Simulation summary

Ni3Sn2Sb2 [C2/m], (001) surface, 5.0 Å film; r²SCAN; work function: 4.59 eV
rock salt zirconium nitride(110) surface, d_slab = 9.7 Å; GGA-PBEsol; work function: 2.79 eV [expt.: ZrN (Fm-3m): work function = 3.9 eV]